DFT results

Calculations on the reaction HfCp2Cl2 → C10H9Cl2Hf* + H* (by C-H scission; HfCp2Cl2 = dichlorobis(cyclopentadienyl)hafnium) on bare Cu(111) (0.88 nm² cell, gas at 10 Pa) with transition-state theory on rev-vdW-DF2//r2SCAN+rVV10 (remark: this method missed its lab check on sticking probabilities) yield a Arrhenius activation energy of the reaction from the adsorbed state (250 °C) of 1.24 eV, a log10 of the rate constant of the reaction from the adsorbed state in s⁻¹ (250 °C) of 0.1, a log10 of the reverse rate constant in s⁻¹ (250 °C) of 5.5 and a log10 of the reaction probability per collision (250 °C) of -10.7.
Calculations on MoF6 adsorbed on a full inhibitor layer of acetic acid (bound by AcOH + NH2* → C2H3O2* + NH3; 4.3 per nm²), less one molecule per cell, on amorphous Si3N4 with 4.3 NH2 and 4.3 NH per nm² (1.16 nm² cell) with optB88-vdW//r2SCAN+rVV10 (remark: not checked against measurements; one patch of a glass that a learned potential made; the slab has a lower form) yield a molecular adsorption energy (negative if bound) of -0.78 eV.
With PBE0-D3(BJ), we obtain for the gas-phase reaction Al(N(CH3)2)2(acac) → Al(N(CH3)2)2 + acac (acac: acetylacetonate) (remark: not checked against measurements) a reaction enthalpy at 298 K of 545.6 kJ/mol and a reaction entropy at 298 K and 1 bar of 219 J/(mol K).
With HSE06 on r2SCAN geometries, we obtain for an O atom (bonded to 1 In, 1 Ga and 1 Zn; 2.73 Å from the defect) at an O vacancy holding one H (charge -1; as H on metal; the missing O was bonded to 1 In, 1 Ga and 1 Zn; nearest metals Zn at 1.5 Å, Ga at 1.6 Å, In at 2.4 Å, Ga at 3.1 Å and Zn at 3.3 Å) in amorphous mixed oxide of indium, gallium and zinc in the atomic proportions 1:3:2 (remark: such values missed their lab check; a learned potential made the glass; the structure isn't a minimum in HSE06; metals trap two of the electrons, and in HSE06 such forms are almost never as stable as charge +1) a quadrupole coupling C_Q of ¹⁷O of 4.25 MHz.
Calculations on Pt replacing Ga in indium gallium zinc oxide (P2/m) (Ga and Zn ordered in rows, charge 0, spin 1/2, about Cs symmetry, nucleus: In with 6 O at 2.14 to 2.23 Å, 3.64 Å from the atom with the most spin, mean of 2 alike) with DD-PBE0 on HSE06 geometries yield a quadrupole coupling eQVzz/h of ¹¹⁵In of 164 MHz and a net spin on the atom (in its Voronoi cell) of 0.000 electrons.
Calculations on N2H4* + Br* → NH2NH* + HBr* on W(110) with optB88-vdW//rev-vdW-DF2 (remark: not checked against measurements) yield a reaction energy (each species adsorbed separately) of 1.14 eV.
With LAK on r2SCAN geometries, we obtain for an O atom (bonded to 1 In and 3 Zn; to 4 Zn without the defect; 2.11 Å from the defect) at an O vacancy (charge +2; the missing O was bonded to 2 In and 2 Zn; nearest metals In at 1.8 Å, Zn at 2.2 Å, Zn at 2.5 Å, In at 2.9 Å and Zn at 3.2 Å) in indium zinc oxide (amorphous, 1 In per 5 Zn) (remark: such values missed their lab check; a learned potential made the glass) a quadrupole coupling C_Q of ¹⁷O of -3.41 MHz.
Calculations on an O vacancy with added 2 H near the interface of HfO2 on Si(001) (0.3 Å into the amorphous HfO2 from interface 1, the upper (001) face of Si against HfO2) with HSE06 (remark: one site in one model; the passivant doesn't stay bonded at the defect; its depth differs with its charge) yield a net spin moment (charge state +4) of 0.00 μB.
With PBEsol + Boltzmann transport, we obtain for N adatom on bcc Mo(100), one per surface cell (surface cell area 159 Å²) (remark: the same calculation in r2SCAN missed its lab check; the bare face reconstructs in this cell) a diffuseness 1 - p of electron scattering (share of drift momentum lost, 0 if specular) of 0.727, an added resistivity times thickness per surface of a thick film of 8.90 μΩ cm nm, a diffuse-scattering cross-section per defect of 16.4 Å² and a rise in resistivity times thickness over the clean surface's, scaled to one defect per nm² of 2.01 μΩ cm nm.
With r2SCAN+rVV10, we obtain for an antipolar Pbca Hf0.5Zr0.5O2 (010) slab in vacuum (6 cation layers) (indexed with a = 10.0 Å, b = 5.2 Å, c = 5.1 Å, alternating Hf/Zr planes, +1.5% in-plane biaxial strain, unpassivated) (remark: not checked against measurements) a mean bond length of O bound to 2 cations (at the face with the lower vacuum level) of 1.97 Å, a mean Bader charge of O bound to 2 cations (at the face with the lower vacuum level) of -1.21 e, a mean bond length of O bound to 3 cations (at the face with the lower vacuum level) of 2.10 Å, a mean Bader charge of O bound to 3 cations (at the face with the lower vacuum level) of -1.33 e, a mean bond length of O bound to 4 cations (at the face with the lower vacuum level) of 2.28 Å and a mean Bader charge of O bound to 4 cations (at the face with the lower vacuum level) of -1.38 e.
Calculations on rock salt AlN with Zn on 25% of the cation sites and Si on 25% of the cation sites (stress-free, one quasi-random Al24Zn12Si12N48 cell) with r2SCAN+rVV10 yield a mean Bader charge of Al of 2.54 e, a mean Bader charge of Si of 3.13 e, a mean Bader charge of Zn of 1.22 e and a mean Bader charge of N of -2.35 e.
Calculations on rock salt Al0.75Sc0.25N with Mg on 6.25% of the cation sites and compensating vacancies on 2.08% of the N sites (stress-free, one quasi-random Al33Sc12Mg3N47 cell) with PBEsol (remark: not checked against measurements) yield a lattice constant a of 4.193 Å.
Calculations on the removal of one surface atom as H2O(g) on α-quartz SiO2(0001) slab with 4.9 HF adsorbed per nm² of its initially bare, Si–O–Si-bridged face (A = 1.44 nm² per surface cell) with HSE06//r2SCAN+rVV10 (remark: not checked against measurements; a rebuilt layer, which a real surface needn't reach; an upper bound) yield a removal energy (at the easiest site found, with any ligands taken from the surface) of 1.11 eV.
With r2SCAN molecular dynamics, we obtain for one impact of a neutral 25 eV H atom on bare Ru(0001) surface (incidence: normal, aim offset: 0.1 Å from the highest Ru, impact parameters: 0.10 Å (Ru, top) and 1.48 Å (Ru, 2.0 Å below top), slab: 0 K, depth origin: highest host atom (negative = above)) (remark: the pseudopotentials make the closest collision's repulsion too high; one trajectory, not a mean; leaves out the loss to the electrons, which may be larger) a kinetic energy of the slab (at 5.3 fs) of 0.96 eV, a kinetic energy of the slab (at 6.2 fs) of 0.94 eV and a kinetic energy of the slab (at 46.3 fs) of 0.32 eV.
With r2SCAN + T-matrix and Boltzmann transport, we obtain for B replacing Mg in B1 magnesia (q = +1, B relaxed off-site, no electron–phonon scattering, defect density 1e20 cm⁻³) (remark: this method missed its lab check on dopants that give free carriers; the defect's scattering is probably a little low) a lattice thermal conductivity at 300 K (free paths limited by boundaries to 20 nm) of 15.6 W/(m K), a lattice thermal conductivity at 300 K (free paths limited by boundaries to 100 nm) of 23.9 W/(m K) and a lattice thermal conductivity at 300 K (free paths limited by boundaries to 1000 nm) of 32.3 W/(m K).
With CCSD(T)//PBE0-D3(BJ), we obtain for the gas-phase reaction SnMe3(NMe2) → SnMe3 + NMe2 (remark: not checked against measurements) a bond dissociation enthalpy at 298 K of 273.9 kJ/mol.
With ωB97M-V//ωB97X-D3(BJ), we obtain for gaseous Te(OH)(OEt) (name: ethoxo(hydroxo)tellurium) a Te 5p share of the extra electron's orbital in the relaxed anion of 90 %, a O 2p share of the extra electron's orbital in the relaxed anion of 8 % and a root-mean-square radius of the extra electron's orbital in the relaxed anion of 1.7 Å.
With HSE06, we obtain for Br replacing Ge in ordered Ge0.25Si0.75 (P-4m2) (alloy with an ordered atomic arrangement) (remark: a charge may not be stable; this method missed its lab check) a highest stable charge of 2 e and a lowest stable charge of 0.00 e.
Calculations on the first intermediate in the aqueous cleavage of the Si-N bond of Si(OSiH3)3-NHSiH3 (a cluster model of silicon oxynitride) by HF (3 further explicit waters, etchant at 1 mol/L, associative path; at this point: adduct) with ωB97M-V/SMD//B3LYP-D4 yield a Si-N Wiberg bond order (bond to the leaving group) of 0.73, an intrinsic atomic orbital charge on the central Si of 1.84 e, an intrinsic atomic orbital charge on the leaving N of -1.16 e and a Si-F Wiberg bond order (new bond) of 0.43.
With rev-vdW-DF2, we obtain for Nb on Mo's site in free-standing monolayer MoS2 (2H) under 4% biaxial tension (remark: a lower bound, as the guest's own compounds aren't counted; not checked against measurements) a formation energy when neutral (Mo-rich, with Nb from bcc Nb) of -0.84 eV and a formation energy when neutral (S-rich, with Nb from bcc Nb) of -3.38 eV.
With ωB97X-D3(BJ), we obtain for gaseous Ni(EtCp)⁺ (triplet, cation of: (ethylcyclopentadienyl)nickel) (remark: a ground state's spin is unsure) a shortest Ni-C distance (center to ligand) of 2.137 Å and a longest Ni-C distance (center to ligand) of 2.151 Å.
Calculations on wurtzite GaN with Mg on 8.33% of the cation sites and Zr on 8.33% of the cation sites (stress-free, one quasi-random Ga40Mg4Zr4N48 cell) with LDA (remark: the same calculation in r2SCAN+rVV10 missed its lab check) yield an optical permittivity perpendicular to c of 5.94 and an optical permittivity along c of 6.14.
Calculations on the Pt_n cluster (n = 3) on a clean wurtzite ZnO(10-10) slab (lowest-energy structure found, unreacted with the surface) with PBEsol (remark: the same calculation in r2SCAN+rVV10 missed its lab check; rests on an intact structure that is metastable against reacting with the surface; the flat form isn't level) yield a binding energy per atom against isolated adatoms (positive if bound) of 1.21 eV, an energy to detach one atom as an isolated adatom of 2.43 eV and an energy per atom relative to the bulk metal of 2.04 eV.
With LAK, we obtain for BaCu2As2 (I4/mmm) (r2SCAN-optimized geometry) a mean Fermi velocity of 5.72 ×10⁵ m/s.
Calculations on an ordered monolayer of the thiol C12H10S (R-SH → RS* + H*, R = biphenyl-4-yl, H* on a surface anion) on clean monoclinic WO3(001) (1.84 molecules/nm², 1 per cell) with rev-vdW-DF2 (remark: this kind of calculation missed its lab check; such tilts were far too large; protons moved, so the layer isn't quite the equation's product) yield a tilt of the tails from the surface normal of 64 degrees.
With ωB97M-V//ωB97X-D3(BJ), we obtain for the gas-phase dissociative electron attachment e⁻ + MoCl2(OEt) → MoCl(OEt) + Cl⁻ (remark: not checked against measurements) a thermochemical threshold energy at 0 K of 0.66 eV.
With rev-vdW-DF2 with HSE06 band edges, we obtain for interstitial Na in silicon carbodiimide nitride (Aea2) (using elemental reference phases for the atomic chemical potentials) (remark: a lower state may be missing; not checked against measurements) a formation energy with Fermi level in mid gap of -0.60 eV and a most stable charge with Fermi level in mid gap of 1 e.
With r2SCAN ΔSCF on r2SCAN+rVV10 geometries, we obtain for a C atom (bonded to 2 H and 2 C; C-C 1.48 to 1.52 Å) of intact adsorbed Ru(EtCp)2 on clean RuAl(110) slab (adsorption density 1.00 nm⁻²) (remark: not checked against measurements; partly dissociated, with a bond stretched by over 18%; at best metastable, as a reacted form is lower) a core-level C 1s binding-energy shift (relative to C bonded to 2 H and 2 C in gaseous Ru(EtCp)2, after adding the adsorbate-free surface's work function) of -0.54 eV, an initial-state part of the C 1s shift (relative to C bonded to 2 H and 2 C in gaseous Ru(EtCp)2, after adding the adsorbate-free surface's work function) of 1.99 eV and a final-state (screening) part of the C 1s shift (relative to C bonded to 2 H and 2 C in gaseous Ru(EtCp)2, after adding the adsorbate-free surface's work function) of -2.53 eV.
Calculations on an isolated Nb adatom on Co(0001) with transition-state theory on RPBE (remark: the same calculation in r2SCAN+rVV10 missed its lab check on barriers) yield a rate per path of hopping in the easiest direction (25 °C) of 8.1e+07 s⁻¹, a rate per path of hopping in the easiest direction (100 °C) of 6.5e+08 s⁻¹, a rate per path of hopping in the easiest direction (250 °C) of 7e+09 s⁻¹ and a rate per path of hopping in the easiest direction (400 °C) of 2.6e+10 s⁻¹.
With HSE06 on r2SCAN geometries, we obtain for an O atom (bonded to 2 In and 2 Zn; 2.96 Å from the defect) at an O vacancy (charge 0; the missing O was bonded to 1 Ga and 2 Zn; nearest metals Ga at 1.6 Å, Zn at 1.7 Å, Zn at 1.7 Å, Zn at 3.0 Å and Zn at 3.2 Å) in amorphous mixed oxide of indium, gallium and zinc in the atomic proportions 5:1:3 (remark: such values missed their lab check; a learned potential made the glass) a quadrupole coupling C_Q of ¹⁷O of 1.86 MHz.
With transition-state theory on ωB97M-V//PBE0-D3(BJ), we obtain for the gas-phase reaction SnH3(nPr) → SnH2 + C3H8 (remark: not checked against measurements) a log10 of the high-pressure rate constant in s⁻¹ (200 °C) of -12.4, a log10 of the high-pressure rate constant in s⁻¹ (300 °C) of -7.8 and a log10 of the high-pressure rate constant in s⁻¹ (400 °C) of -4.6.
With LC-ωPBE-D3(BJ)/SMD//B3LYP-D4, we obtain for the aqueous cleavage of the Si-N bond of Si(NHSiH3)2(OH)-NHSiH3 (a cluster model of silicon nitride) by NH2OH (by its O) (microsolvated by 3 extra waters, 1 mol/L etchant, associative route, not the most favorable path found) (remark: this method missed its lab check; ωB97M-V's Si-N barriers are far below those from measured etch rates) a Gibbs energy barrier at 25 °C (largest rise from the reactants or any minimum reached first) of 63.8 kJ/mol.